[r2SCAN] cubic CaLaAuZn (F4̄3m, #216): ΔE_f = -0.59 eV atom⁻¹
[r2SCAN] Fe7Ga (I4/mmm): ΔE_f = -0.06 eV atom⁻¹
[r2SCAN] TaNi2Pt (Cmcm): ΔE_f = -0.51 eV atom⁻¹
[r2SCAN] rhombohedral Mg₂CrV₃S₈ (R3̄m, #166): ΔE_f = -1.29 eV atom⁻¹